First-principles data

The (O(C)–C(Si)) defect complex in 3C-CSi (3C polytype, charge +1, spin 1/2, about C3v symmetry, nucleus: C with 1 C at 1.56 Å and 3 Si at 1.92 to 1.94 Å, 1.56 Å from the atom with the most spin, mean of 3 alike) was studied in DD-PBE0 on HSE06 geometries, where its carbon-13 contact hyperfine coupling equals -12.8 MHz, its anisotropic ¹³C HFC A_aniso (A∥ = A_iso + 2A_aniso) equals 1.37 MHz and its integrated spin magnetization in the atom's Voronoi volume equals 0.015 electrons.